First-principles data

- GaCdCo2Ir2Ti2 [P-4m2, no. 115], at the lattice parameters of Ti2Ir2Co2ZnGa: r2SCAN mean distance to the nearest neighbour 2.567 Å, mean distance from the Cd site to its 8 nearest neighbours 2.631 Å
- NiPtCo6 intermetallic [P4/nmm, no. 129], at the lattice parameters of NiPtCu6: r2SCAN mean distance to the nearest neighbour 2.521 Å, mean distance from the Co site to its 12 nearest neighbours 2.561 Å
- Al3Ga5TeSe7 [P3m1, no. 156], -2.25% biaxial strain parallel to (0001), zero out-of-plane strain: HSE06+D3 mean distance to the nearest neighbour 2.448 Å, shortest distance from Te to its first shell of neighbours 2.574 Å, longest distance from Te to its first shell of neighbours 2.574 Å
- strontium platinum bromide SrPtBr6 [R-3, no. 148], at the lattice parameters of SrNiBr6: HSE06 mean distance to the nearest neighbour 2.542 Å, mean distance from the Pt site to its 6 nearest neighbours 2.463 Å
- dicobalt carbide [Pnnm, no. 58], uniaxially strained by +1.6% along [001], zero transverse strain: r2SCAN mean distance to the nearest neighbour 1.887 Å, shortest distance from C to its first shell of neighbours 1.887 Å, longest distance from C to its first shell of neighbours 1.903 Å
- Cu6AlSn intermetallic [P-6m2, no. 187], at the lattice parameters of Cu6InSn: r2SCAN mean distance to the nearest neighbour 2.614 Å, mean distance from the Al site to its 12 nearest neighbours 2.705 Å
- Co [Fm-3m], spins up-up-down-down: PBEsol mean distance to the nearest neighbour 2.447 Å
- CrRh intermetallic [Pmma, no. 51], +1.8% shear, axes [010] and [001]: r2SCAN mean distance to the nearest neighbour 2.542 Å, shortest distance from Rh to its first shell of neighbours 2.545 Å, longest distance from Rh to its first shell of neighbours 2.767 Å
- CaS2C2O6H6 [R-3, no. 148], at the lattice parameters of CaS2C2O6F6: rev-vdW-DF2 mean distance to the nearest neighbour 1.346 Å, mean distance from the H site to its first shell of neighbours 1.099 Å
- EuLi2GeS4 [I-42m, no. 121], +1.5% biaxial strain parallel to (100), zero out-of-plane strain: PBEsol mean distance to the nearest neighbour 2.384 Å, shortest distance from S to its first shell of neighbours 2.231 Å, longest distance from S to its first shell of neighbours 2.452 Å
- PtNi6Au [P4/mmm], -2.25% biaxial strain in the (001) plane, other dimensions held: PBEsol mean distance to the nearest neighbour 2.502 Å, shortest distance from Ni to its first shell of neighbours 2.502 Å, longest distance from Ni to its first shell of neighbours 2.554 Å
- CdCu2SiSe2Te2 [C2, no. 5], uniaxially strained by -3% along [001], zero transverse strain: HSE06 mean distance to the nearest neighbour 2.424 Å, shortest distance from Te to its first shell of neighbours 2.507 Å, longest distance from Te to its first shell of neighbours 2.798 Å
- InGaB2As4 [P1], on the lattice of InGaB2P4: r2SCAN mean distance to the nearest neighbour 2.144 Å
- Al2Nb4BC [P312, no. 149], at the lattice parameters of Nb4Ga2BC: r2SCAN mean distance to the nearest neighbour 2.351 Å, mean distance from the Al site to its 12 nearest neighbours 2.998 Å
- platinum copper oxide PtCuO2 [P2/m, no. 10], at the lattice parameters of PtAgO2: r2SCAN mean distance to the nearest neighbour 2.044 Å, mean distance from the Cu site to its 2 nearest neighbours 2.053 Å
- PdAg2CuSn2 [Immm], on the lattice of NiAg2CuSn2: PBEsol mean distance to the nearest neighbour 2.672 Å, mean distance from the Pd site to its 12 nearest neighbours 2.777 Å
- SnGeSe2 [Pmn21], +1% uniaxial strain along [100], other dimensions held: r2SCAN+rVV10 mean distance to the nearest neighbour 2.654 Å, shortest distance from Sn to its first shell of neighbours 2.758 Å, longest distance from Sn to its first shell of neighbours 2.759 Å
- lutetium molybdenum oxide Lu6MoO12 [R-3, no. 148], at the lattice parameters of Sc6MoO12: HSE06 mean distance to the nearest neighbour 1.997 Å, mean distance from the Lu site to its 6 nearest neighbours 2.159 Å
- titanium vanadium nitride TiVN2 [C2/m, no. 12], uniaxially strained by +1.5% along [001], zero transverse strain: r2SCAN mean distance to the nearest neighbour 2.031 Å, shortest distance from Ti to its first shell of neighbours 2.028 Å, longest distance from Ti to its first shell of neighbours 2.174 Å
- cesium rubidium potassium chloride CsRbK4Cl6 [C2/m, no. 12], at the lattice parameters of CsRbK4Br6: HSE06 mean distance to the nearest neighbour 3.362 Å, mean distance from the Cl site to its 6 nearest neighbours 3.420 Å
- Sc3Cd2In [P4/mmm], +2.4% biaxial strain in the (100) plane, other dimensions held: r2SCAN mean distance to the nearest neighbour 3.101 Å, shortest distance from Cd to its first shell of neighbours 3.083 Å, longest distance from Cd to its first shell of neighbours 3.113 Å
- nickel thallium fluoride NiTl2F6 [P-3m1, no. 164], at the lattice parameters of PdTl2F6: r2SCAN mean distance to the nearest neighbour 2.062 Å, mean distance from the Ni site to its 6 nearest neighbours 1.801 Å
- lithium strontium gold oxide LiSr2AuO4 [P4/mmm, no. 123], +2% biaxial strain parallel to (001), zero out-of-plane strain: HSE06 mean distance to the nearest neighbour 2.194 Å, shortest distance from Li to its first shell of neighbours 2.097 Å, longest distance from Li to its first shell of neighbours 2.097 Å
- gamma-molybdenum monocarbide, +5.4% shear, axes [0001] and [11-20]: r2SCAN mean distance to the nearest neighbour 2.145 Å, shortest distance from Mo to its first shell of neighbours 2.145 Å, longest distance from Mo to its first shell of neighbours 2.245 Å
- CN6O [Pnma], +0.75% biaxial strain in the (001) plane: r2SCAN+D3(BJ) mean distance to the nearest neighbour 1.180 Å, shortest distance from C to its first shell of neighbours 1.217 Å, longest distance from C to its first shell of neighbours 1.217 Å, strain normal to the (001) plane -0.302 %
- lead germanide PbGe4 [R-3m, no. 166], at the lattice parameters of SnGe4: r2SCAN mean distance to the nearest neighbour 2.492 Å, mean distance from the Pb site to its 4 nearest neighbours 2.818 Å
- monoclinic WO3 [P21/c], +4.5% shear strain between [010] and [001]: HSE06 mean distance to the nearest neighbour 1.778 Å, shortest distance from O to its first shell of neighbours 1.761 Å, longest distance from O to its first shell of neighbours 1.973 Å
- CdCaOS [P63mc, no. 186], at the lattice parameters of CaZnOS: PBEsol mean distance to the nearest neighbour 2.203 Å, mean distance from the Cd site to its first shell of neighbours 2.067 Å
- Ba3SrGe2O6 [P-3m1], on the lattice of Ba3SrSn2O6: HSE06 mean distance to the nearest neighbour 2.168 Å, mean distance from the Ge site to its 3 nearest neighbours 1.860 Å
- lanthanum nickel platinum oxide La2NiPtO6 [C2/m, no. 12], 120° spiral spin structure: PBEsol mean distance to the nearest neighbour 2.081 Å
- barium manganese arsenide [I4/mmm, no. 139], +2% biaxial strain parallel to (100), zero out-of-plane strain: PBEsol mean distance to the nearest neighbour 2.662 Å, shortest distance from Ba to its first shell of neighbours 3.439 Å, longest distance from Ba to its first shell of neighbours 4.090 Å
- GeI3 [R-3, no. 148], at the lattice parameters of SiI3: HSE06+D3 mean distance to the nearest neighbour 2.498 Å, mean distance from the Ge site to its 4 nearest neighbours 2.498 Å